Task: estimate the HSE06 result for a H interstitial (H_{i}) in 4H-SiC (4H polytype, charge 0, spin 1/2, about C3v symmetry, nucleus: H with 3 Si at 1.94 Å and 3 C at 2.09 to 2.10 Å, part of the defect and with the most spin) (remark: this charge is never the stable one).
Answer: weakest principal component of the ¹H hyperfine interaction 1054 MHz, median-magnitude eigenvalue of A(¹H) 1054 MHz and strongest principal component of the ¹H hyperfine interaction 1054 MHz

Task: estimate the HSE06 result for the vacancy–H complex (V_{O}–H_{i}) in Si2N2O (space group Cmc2_1, #36) (charge -2, spin 1/2, about C1 symmetry, nucleus: H with 1 Si at 1.56 Å, part of the defect, 1.56 Å from the atom with the most spin).
Answer: weakest principal component of the ¹H hyperfine interaction -13.8 MHz, median-magnitude eigenvalue of A(¹H) -19.4 MHz and strongest principal component of the ¹H hyperfine interaction -27.4 MHz

Task: estimate the HSE06 result for the H–N complex (H_{i}–N_{i}) in wurtzite AlN (space group P6_3mc, #186) (charge -1, spin 1/2, about Cs symmetry, nucleus: H with 1 N at 1.01 Å, part of the defect, 2.81 Å from the atom with the most spin) (remark: this charge is never the stable one).
Answer: weakest principal component of the ¹H hyperfine interaction 60.1 MHz, median-magnitude eigenvalue of A(¹H) 76.2 MHz and strongest principal component of the ¹H hyperfine interaction 89.0 MHz

Q: What does HSE06 give for C on Si's site next to interstitial H in zinc-blende SiGe (space group F-43m) (an ordered alloy, charge 0, spin 1/2, about C3v symmetry, nucleus: H with 1 C at 1.11 Å, part of the defect, 2.16 Å from the atom with the most spin)?
A: The weakest principal component of the ¹H hyperfine interaction is 11.4 MHz, the median-magnitude eigenvalue of A(¹H) is -40.6 MHz and the strongest principal component of the ¹H hyperfine interaction is -40.6 MHz.

Q: What does HSE06 give for the C–H complex (C_{Al}–H_{i}) in alpha-Al2O3 (charge -1, spin 1/2, about C1 symmetry, nucleus: H with 1 C at 1.05 Å, part of the defect, 1.05 Å from the atom with the most spin) (remark: this charge is never the stable one)?
A: The weakest principal component of the ¹H hyperfine interaction is 19.6 MHz, the median-magnitude eigenvalue of A(¹H) is -29.8 MHz and the strongest principal component of the ¹H hyperfine interaction is -54.7 MHz.

Task: estimate the HSE06 result for the vacancy–H complex (V_{O}–H_{i}) in alpha-quartz SiO2 (space group P3_221, #154) (charge 0, spin 1/2, about C1 symmetry, nucleus: H with 1 Si at 1.45 Å, part of the defect, 2.79 Å from the atom with the most spin) (remark: this charge is never the stable one).
Answer: weakest principal component of the ¹H hyperfine interaction -0.31 MHz, median-magnitude eigenvalue of A(¹H) -0.51 MHz and strongest principal component of the ¹H hyperfine interaction 4.14 MHz